Calculated properties

Co$_2$NbPt (space group Amm2) by DFT-r2SCAN -> magnetic moment 0.47 μ_B/atom
Ga$_2$Mn$_2$Y (space group I4/mmm) by DFT-PBEsol (remark: not the ground state) -> magnetic moment 0.91 μ_B/atom